| Formula | Symmetry | System | Method | ¹¹B quadrupolar coupling constant C_Q [MHz] | Nuclear quadrupole coupling asymmetry η | net spin within the atom's Voronoi cell [electrons] | p contribution to the site's PAW-sphere spin magnetisation [electrons] |
|---|---|---|---|---|---|---|---|
| h-boron nitride | P6₃/mmc, no. 194 | nearest-neighbor N_B–Be_B pair, at the measured lattice, charge 0, spin 1/2, about Cs symmetry, nucleus: B with 3 N at 1.43 to 1.46 Å, 2.48 Å from the atom with the most spin | HSE06 hybrid DFT | 3.38 | 0.23 | 0.033 | 0.012 |